- interstitial O atom in the vicinity of the a-Al₂O₃/a-InGa₃Zn₂O₈ interface, 0.9 Å into the amorphous InGa3Zn2O8 from interface 2, bonded to 1 Al + 1 Ga + 1 O at charge +2, bonded to 1 Ga + 1 In + 1 Zn at charge -2: hybrid DFT (HSE06) (remark: one site in one model; a metastable level; the glass itself may hold the carrier; this method missed its lab check) thermodynamic transition level ε(+2/+1) relative to the valence band maximum of amorphous InGa₃Zn₂O₈ 0.95 eV, energy from the +2/+1 transition level up to the amorphous InGa₃Zn₂O₈ CBM 1.91 eV, thermodynamic transition level ε(+2/+1) relative to the valence band maximum of amorphous Al₂O₃ 0.57 eV, energy from the +2/+1 transition level up to the amorphous Al₂O₃ CBM 4.87 eV, thermodynamic transition level ε(+1/0) relative to the valence band maximum of amorphous InGa₃Zn₂O₈ 0.66 eV, energy from the +1/0 transition level up to the amorphous InGa₃Zn₂O₈ CBM 2.20 eV